formula & symmetry & case & method & remark & result \\
\hline
hafnium tantalum tungsten carbide HfTa$_3$WC$_5$ & I4mm, tetragonal & - & r2SCAN meta-GGA & - & lattice constant a 3.165 Å; lattice constant c 22.34 Å; density 14.32 g/cm³; mean distance to the nearest neighbour 2.209 Å; shortest distance between two atoms 2.192 Å \\
Ge3 Se4 Te1 Y8 & R$\bar{3}$m, rhombohedral & Se-site S (SSe) (site 1 of 2), 1 out of 8 & DFT (PBEsol) & - & density of states within about 0.4 eV of the Fermi level 0.268 states/eV per atom \\
zirconium indium nitride Zr$_4$In$_2$N & I4$_1$/amd, tetragonal & (1 1 0)-oriented surface, film 7.8 angstroms in thickness & HISS & - & computed band gap 0.00 eV \\
Br1 Co2 Na5 S4 & Imm2, orthorhombic & - & PBEsol+DMFT & - & largest lasting moment of a d shell in the paramagnet 2.804 μB; largest instantaneous moment of a d shell 2.844 μB \\
ZrCu$_2$Zn intermetallic & Fm$\bar{3}$m, cubic & (1 1 0)-oriented surface, film 6.5 angstroms in thickness & WC & - & work function 3.71 eV \\
α-AgVO3 & C2/c & (001) surface, 7.9 Å film & LDA+U & doubtful: it includes the strain energy of another functional's geometry & surface energy 0.65 J/m² \\
CaAuBi intermetallic & R$\bar{3}$m, rhombohedral & neutral Au-on-Bi antisite defect (AuBi), 24-atom cell, chemical potentials of the pure elements & vdW-DF3-opt1 & doubtful: it includes the strain energy of another functional's geometry & defect formation energy 0.63 eV \\
CaAuAs & P-6m2 & (11-20) surface, 15.2 Å film & HSE12s & - & work function 3.89 eV \\
PtPd$_9$Zn$_2$ intermetallic & P4/mmm, tetragonal & neutral Pt-on-Zn antisite defect (PtZn), 48-atom cell, chemical potentials of the pure elements & HSE06 hybrid DFT & doubtful: it includes the strain energy of another functional's geometry & defect formation energy 1.50 eV \\
ordered SrMg$_{0.5}$Zn$_{0.5}$ & P4/mmm, tetragonal & - & HISS & - & elastic constant C33 27.31 GPa; elastic constant C44 21.67 GPa; Poisson's ratio (Hill average) 0.234 \\
scandium telluride Sc$_7$Te & Cmcm, orthorhombic & Te-site Br (BrTe), 1 out of 4 & r2SCAN meta-GGA & - & density of states within about 0.4 eV of the Fermi level 1.183 states/eV per atom \\
Mn$_4$Co$_3$Ni intermetallic & P4/mmm, tetragonal & (1 1 0)-oriented surface, film 6.0 angstroms in thickness & r2SCAN meta-GGA & - & surface energy 2.34 J/m² \\
monoclinic ScOF(0 1 0) & P2$_1$/c, monoclinic & film 5.1 angstroms in thickness & PET-OMAD-S (machine-learned potential) & - & surface energy 1.98 J/m² \\
strontium palladium copper arsenide Sr$_2$PdCuAs$_4$ & - & slab cut parallel to the (110) plane, thickness t ≈ 8 Å (ordered-cell indices), Pt substitution at the outermost Pd sites & r2SCAN meta-GGA & - & work function 3.82 eV \\
ZrTaSnSe6 & Cm & sheet, 2 layers & HSE06+D3(BJ) & - & computed band gap 0.00 eV \\
Cu2 S4 Si1 Zn1 & Pmn2$_1$, orthorhombic & Zn-site Sb (SbZn), 1 out of 4 & r2SCAN+D4 & - & net spin moment of the cell 1 μB; largest spin moment on one atom 0.314 μB \\